Simulation summary

Within r2SCAN, Rh2Te [I4/mmm] is found to have a theoretical density of 9.99 g cm⁻³, a signed distance to the hull of all other phases (positive above) of 96 meV atom⁻¹ and a Fermi-level density of states of 0.46 per eV per atom.